Computed values

Q: What does harmonic transition-state theory on r²SCAN+rVV10//rev-vdW-DF2 give for the reaction dmap* → CH3CHCH2N(CH3)CH3* + O* on Al/Cu-terminated θ-CuAl2(101) (dmap: 1-dimethylamino-2-propoxide) (remark: the same calculation in rev-vdW-DF2 missed its lab check on barriers; the barrier may be too low, as DFT didn't follow the whole path)?
A: The log₁₀ of the forward rate constant k$_f$ (s⁻¹) at 200 °C is 4.3, the log₁₀ of the forward rate constant k$_f$ (s⁻¹) at 300 °C is 5.9, the log₁₀ of the forward rate constant k$_f$ (s⁻¹) at 400 °C is 7.0 and the log10 of the site-normalized backward rate constant in s⁻¹ at unit coverages, 300 °C is -1.6.

Q: What does harmonic transition-state theory on rev-vdW-DF2 give for *TiI$_2$ → *TiI + *I on the Si/Ti-terminated Ti$_5$Si$_3$(0001) facet (remark: this method missed its lab check on barriers)?
A: The log₁₀ of the forward rate constant k$_f$ (s⁻¹) at 200 °C is 11.7, the log₁₀ of the forward rate constant k$_f$ (s⁻¹) at 300 °C is 11.8 and the log₁₀ of the forward rate constant k$_f$ (s⁻¹) at 400 °C is 11.9.

Task: estimate the harmonic transition-state theory on optB88-vdW//rev-vdW-DF2 result for HI* → H* + I* on CO-precovered Rh(111) (9.9 CO/nm²) (1.01 nm² cell) (remark: the same calculation in rev-vdW-DF2 missed its lab check on clean surfaces' barriers; the layer rearranges into a higher form than its reference, and a lower one may exist).
Answer: log₁₀ of the forward rate constant k$_f$ (s⁻¹) at 200 °C 8.2, log₁₀ of the forward rate constant k$_f$ (s⁻¹) at 300 °C 9.0 and log₁₀ of the forward rate constant k$_f$ (s⁻¹) at 400 °C 9.5

Q: What does harmonic transition-state theory on RPBE//rev-vdW-DF2 give for the reaction Al(EtCp)Cl* → AlCl* + (EtCp)* on Al-terminated NiAl(100) (remark: an adsorbate's ring lies on the surface, and has nearly left its metal; the barrier may be far too high, as the path may not begin at the reactant's lowest pose; no saddle, as the path falls straight to the products)?
A: The log₁₀ of the forward rate constant k$_f$ (s⁻¹) at 200 °C is 13.0, the log₁₀ of the forward rate constant k$_f$ (s⁻¹) at 300 °C is 13.1 and the log₁₀ of the forward rate constant k$_f$ (s⁻¹) at 400 °C is 13.1.

Task: estimate the harmonic transition-state theory on r²SCAN+rVV10//rev-vdW-DF2 result for the step in which adsorbed CH$_3$NCH and adsorbed O react to give adsorbed CH$_3$NC and adsorbed OH on Ni(111) (remark: the same calculation in rev-vdW-DF2 missed its lab check on barriers).
Answer: common logarithm of the rate constant of the forward reaction in s⁻¹ per site, at 200 °C and unit coverages 1.3, common logarithm of the rate constant of the forward reaction in s⁻¹ per site, at 300 °C and unit coverages 3.6, common logarithm of the rate constant of the forward reaction in s⁻¹ per site, at 400 °C and unit coverages 5.2 and log10 of the site-normalized backward rate constant in s⁻¹ at unit coverages, 300 °C 1.1

Task: estimate the harmonic transition-state theory on r²SCAN+rVV10//rev-vdW-DF2 result for the splitting of the adsorbed acetylacetonate complex MoO(acac) into surface-bound Mo(acac) and O species on Mo(110) (acac: acetylacetonate) (remark: the same calculation in rev-vdW-DF2 missed its lab check on barriers).
Answer: log₁₀ of the forward rate constant k$_f$ (s⁻¹) at 200 °C 2.4, log₁₀ of the forward rate constant k$_f$ (s⁻¹) at 300 °C 4.4, log₁₀ of the forward rate constant k$_f$ (s⁻¹) at 400 °C 5.7 and log10 of the site-normalized backward rate constant in s⁻¹ at unit coverages, 300 °C 6.8

Task: estimate the harmonic transition-state theory on optB88-vdW//rev-vdW-DF2 result for the reaction RuCl* + H* → Ru* + HCl* on Al/Ru-terminated RuAl(110) (remark: the same calculation in rev-vdW-DF2 missed its lab check on barriers; the path's real top is probably higher; probably too high; only an estimate, as no saddle converged).
Answer: common logarithm of the rate constant of the forward reaction in s⁻¹ per site, at 200 °C and unit coverages -10.5, common logarithm of the rate constant of the forward reaction in s⁻¹ per site, at 300 °C and unit coverages -6.0, common logarithm of the rate constant of the forward reaction in s⁻¹ per site, at 400 °C and unit coverages -2.9 and log10 of the site-normalized backward rate constant in s⁻¹ at unit coverages, 300 °C 10.1

Task: estimate the harmonic transition-state theory on RPBE//rev-vdW-DF2 result for CFO(a) → CF(a) + O(a) on the Ru(0001) surface with a preadsorbed oxygen density of 9.8 atoms/nm² (1.02 nm² cell) (remark: the barrier may be too high, as the path starts above the reactants' lowest state; the layer rearranges into a higher form than its reference, and a lower one may exist).
Answer: log₁₀ of the forward rate constant k$_f$ (s⁻¹) at 200 °C -4.8, log₁₀ of the forward rate constant k$_f$ (s⁻¹) at 300 °C -1.7, log₁₀ of the forward rate constant k$_f$ (s⁻¹) at 400 °C 0.5 and log10 of the site-normalized backward rate constant in s⁻¹ at unit coverages, 300 °C -0.7